Compound & Space group & Case & Method & Remark & Result \\
\hline
HfZr$_2$TaSe$_8$ & No. 12 & antimony-on-selenium substitution (Sb$_{\mathrm{Se}}$) (site 4 of 4), 1 in 16 & rev-vdW-DF2 & - & D(E) averaged from about 0.4 eV below to about 0.4 eV above E$_F$ 0.389 states/eV per atom \\
Ti$_3$Ni$_2$Si$_4$ & No. 12 & (001) facet, 6.8 Å film & AM05 & - & work function 3.8 eV \\
MoCoNi2Si5 & I-4m2 & (100) surface, 5.6 Å film & DFT-r2SCAN & - & D(E) averaged from about 0.2 eV below to about 0.2 eV above E$_F$ 0.611 states/eV per atom \\
Pt$_2$Cu$_3$Al$_4$ & No. 10 & palladium-on-copper substitution (Pd$_{\mathrm{Cu}}$) (next to 5 Al, 2 Cu and 3 Pt), 1 in 12 & DFT-r2SCAN & - & substitution energy E$_{sub}$ -1.1 eV \\
Ta$_2$W$_2$S$_7$Te & No. 1 & niobium-on-tantalum substitution (Nb$_{\mathrm{Ta}}$) (4-fold site), 1 in 4 & r²SCAN+D3(BJ) & - & substitution energy E$_{sub}$ -0.1 eV \\
GaAlSeS & No. 156 & two-dimensional (2D) nanosheet, 2 layers & HSE06+D3 & - & effective mass of electrons 0.54 mₑ \\
CdZnSSe & No. 6 & (010) facet, 10.1 Å film & DFT-PBEsol & - & electron affinity χ 4.1 eV \\
Ca$_2$CoCu$_2$O$_5$ & No. 65 & - & DFT-r2SCAN & - & volume per atom 12 Å^3/atom \\
WMoVSe$_6$ & No. 8 & two-dimensional (2D) nanosheet, 1 layer & r²SCAN+D3(BJ) & - & cleaving energy 0.5 J m⁻² \\
CaAsSe$_3$ & No. 1 & carbon-on-arsenic substitution (C$_{\mathrm{As}}$) (site 1 of 2), 1 in 6 & DFT-HSE06 & doubtful & calculated largest energy gap near the Fermi level 0.783 eV \\
Sc$_3$CoCu$_2$ & No. 65 & - & HSE12s & - & net magnetization 0.1 μB/atom \\
TiVFeCo & No. 216 & zirconium-on-titanium substitution (Zr$_{\mathrm{Ti}}$), 1 in 8 & r²SCAN+rVV10 & doubtful & substitution energy E$_{sub}$ 0.8 eV \\
MgCd$_2$Zn$_2$S$_5$ & No. 8 & (010) facet, 5.9 Å film & DFT-r2SCAN & - & E$_{surf}$ 0.6 J m⁻² \\
MgCd$_3$STe$_3$ & No. 156 & - & DFT-PBEsol & - & bulk modulus K 42 GPa \\
Ca$_3$Au$_2$Zn$_9$ & No. 12 & neutral gold self-interstitial (Au$_{\mathrm{i}}$), 28-atom cell & mBEEF & - & D(E) averaged from about 0.4 eV below to about 0.4 eV above E$_F$ 0.333 states/eV per atom \\
NpSb & Fm-3m & Sn substituting for Sb, 1 in 16 & DFT (LDA) & doubtful: it includes the strain energy of another functional's geometry & substitution energy E$_{sub}$ 1.2 eV \\
Mg$_4$IrPtSi$_2$ & No. 187 & - & DFT (LDA) & doubtful: it includes the strain energy of another functional's geometry & formation energy per atom -0.6 eV/atom \\
Ti$_2$Nb$_2$Mo$_2$CoCu & No. 115 & - & DFT-r2SCAN & doubtful: it includes the strain energy of another functional's geometry & enthalpy of mixing ΔH$_{mix}$ from the F-43m end members TiNbMoCo and TiNbMoCu -8.806 meV atom⁻¹ \\
InAl$_4$AsSb$_4$ & No. 160 & - & DFT-HSE06 & - & calculated largest energy gap near the Fermi level 0.592 eV; calculated highest occupied to lowest unoccupied eigenvalue gap 0.592 eV \\
Mn2Rh6B & Fm-3m & neutral H interstitial, 36-atom cell, from the pure elements & DFT-PBEsol & - & defect formation energy -0.2 eV \\
BaSiSe$_3$ & No. 12 & (001) facet, 10.7 Å film & DFT-r2SCAN & - & electron affinity χ 2.5 eV \\
Ti$_2$SnN & No. 194 & (11-20) facet, 7.8 Å film & DFT (LDA) & - & work function 3.8 eV \\
Co$_2$AgAl & No. 187 & - & DFT-r2SCAN & - & D(E) averaged from about 0.2 eV below to about 0.2 eV above E$_F$ 0.529 states/eV per atom; ⟨v$_F$⟩ 3.609 10⁵ m/s; spin polarization near the Fermi level -29.64 %; maximum site-projected spin moment 1.628 μ_B \\
Au$_6$CuIn$_3$ & No. 148 & palladium-on-gold substitution (Pd$_{\mathrm{Au}}$) (next to 5 Au, 1 Cu and 5 In), 1 in 24 & DFT-HSE06 & - & substitution energy E$_{sub}$ -0.7 eV \\
Zr4FeCu3 & P4/mmm & neutral Fe vacancy, 32-atom cell & DFT-r2SCAN & - & average outward displacement of the defect's nearest neighbors -0.040 angstrom; maximum host-atom displacement 0.167 angstrom \\
SrBiO$_3$ & No. 146 & nitrogen-on-oxygen substitution (N$_{\mathrm{O}}$) (site 1 of 2), 4.17% N & SCAN0 & doubtful & calculated largest energy gap near the Fermi level 2.409 eV \\
CoPdNi$_2$ & No. 156 & - & HISS & - & D(E) averaged from about 0.2 eV below to about 0.2 eV above E$_F$ 0.269 states/eV per atom; spin polarization near the Fermi level -22.04 % \\
Ge2SbTe2Se & Pm & - & r²SCAN+rVV10 & - & formation energy per atom 0.0 eV/atom \\
SrMg$_2$Ag$_4$ & No. 139 & (100) facet, 10.7 Å film & DFT-PBEsol & - & E$_{surf}$ 1.0 J m⁻² \\
AgZnVO$_4$ & - & (100) surface slab, about 8 Å thick & HISS & - & electron affinity χ 4.2 eV \\
ordered ZnS$_{0.875}$Se$_{0.125}$ & No. 115 & indium-on-zinc substitution (In$_{\mathrm{Zn}}$) (site 3 of 4), 6.25% In & DFT (LDA) & doubtful: the moment doesn't fit the electron count, so bands are partly filled on this k-mesh & total magnetization of the cell 0.732 μ_B; maximum site-projected spin moment 0.304 μ_B \\
ordered Zr$_{0.5}$Ti$_{0.5}$O$_2$ & No. 113 & (100) facet, 9.4 Å film & DFT-PBEsol & - & ionization potential (IP) 7.4 eV \\